- AlCp adsorbed on Al-terminated D023-ZrAl3(110): rev-vdW-DF2 shortest Al–Zr bond length between adsorbate and surface 2.71 Å, shortest bond from adsorbate Al to surface Al 3.01 Å, maximum Al–C bond distance in the adsorbate 2.29 Å, longest C-C bond length in the adsorbate 1.43 Å